DFT results

When an ordered monolayer of the carboxylic acid C3H6O2 (R-COOH → RCOO* + ½ H2, R = ethyl) on Co(0001) (clean surface) (1-molecule cell, 3.81 molecules/nm²) is calculated with r2SCAN+rVV10 on rev-vdW-DF2 geometries (remark: not checked against measurements), the reaction energy per molecule relative to the uncoated surface and gas-phase molecules (negative = favorable) is -1.19 eV and the substrate work function before coating is 5.12 eV. We ran r2SCAN+rVV10 on rev-vdW-DF2 geometries on an ordered monolayer of the phosphonic acid C18H39O3P (R-PO(OH)2 → RPO3H* + H*, R = octadecyl, H* on a surface anion) on bare rutile SnO2(110) (2.33 molecules per nm², 1 per cell) (remark: not checked against measurements; sensitive to the slab's thickness; protons moved, so the layer isn't quite the equation's product) and found that its reaction energy per molecule relative to the uncoated surface and gas-phase molecules (negative = favorable) is -5.65 eV. When an ordered monolayer of the carboxylic acid C5H10O2 (R-COOH → RCOO* + ½ H2, R = butyl) on bare Ag(111) (3.97 molecules per nm², 2 per cell) is calculated with rev-vdW-DF2 (remark: not checked against measurements), the reaction energy per molecule relative to the uncoated surface and gas-phase molecules (negative = favorable) is -0.56 eV, the energy change per unit area on reaction of the gas with the uncoated surface (negative if energy is released) is -2.2 eV/nm² and the substrate work function before coating is 4.80 eV. When an ordered monolayer of the phosphonic acid C12H24F3O3P (R-PO(OH)2 → RPO3H* + ½ H2, R = 12,12,12-trifluorododecyl) on bare W(110) (3.54 molecules per nm², 1 per cell) is calculated with r2SCAN+rVV10 on rev-vdW-DF2 geometries (remark: not checked against measurements), the reaction energy per molecule relative to the uncoated surface and gas-phase molecules (negative = favorable) is -3.83 eV and the substrate work function before coating is 5.02 eV. When an ordered monolayer of the phosphonic acid C8H19O3P (R-PO(OH)2 → RPO3H* + H*, R = octyl, H* on a surface anion) on bare rutile TiO2(110) (2-molecule cell, 5.23 molecules/nm²) is calculated with r2SCAN+rVV10 on rev-vdW-DF2 geometries (remark: not checked against measurements; sensitive to the slab's thickness; not every molecule is bonded to the surface; protons moved, so the layer isn't quite the equation's product), the reaction energy per molecule relative to the uncoated surface and gas-phase molecules (negative = favorable) is -2.67 eV. We ran BEEF-vdW on rev-vdW-DF2 geometries on an ordered monolayer of the thiol C8H18S (R-SH → RS* + ½ H2, R = octyl) on Au(111) (clean surface) (1-molecule cell, 4.58 molecules/nm²) (remark: not checked against measurements; without the metal adatoms that real thiolates bind; without the herringbone reconstruction) and found that its reaction energy per molecule relative to the uncoated surface and gas-phase molecules (negative = favorable) is -0.60 eV. We ran rev-vdW-DF2 on an ordered monolayer of the thiol C11H24S (R-SH → RS* + ½ H2, R = undecyl) on Cu(100) (clean surface) (2-molecule cell, 5.26 molecules/nm²) (remark: not checked against measurements; without the metal adatoms that real thiolates bind) and found that its reaction energy per molecule relative to the uncoated surface and gas-phase molecules (negative = favorable) is -2.28 eV and its energy change per unit area on reaction of the gas with the uncoated surface (negative if energy is released) is -12.0 eV/nm². When an ordered monolayer of the alkyne C8H6 (Ge-H* + R-C≡CH → Ge-CH=CHR*, R = phenyl) on H-passivated Ge(100)-2×1 surface with H–Ge–Ge–H dimers (2-molecule cell, 3.13 molecules/nm²) is calculated with rev-vdW-DF2 (remark: not checked against measurements), the reaction energy per molecule relative to the uncoated surface and gas-phase molecules (negative = favorable) is -2.25 eV and the energy change per unit area on reaction of the gas with the uncoated surface (negative if energy is released) is -7.0 eV/nm².